First-principles data

- rhombohedral Ru3Hf2Sb2 (R3m, No. 160): DFT (r2SCAN) electron DOS effective mass 12 m₀, effective density of states in the conduction band at room temperature 1e+21 cm⁻³, spacing of the two lowest CBs 0.00 eV, hole effective mass mp* 0.39 m₀, density of states effective mass of holes 0.76 m₀, effective density of states at the valence band edge at room temperature 1.6e+19 cm⁻³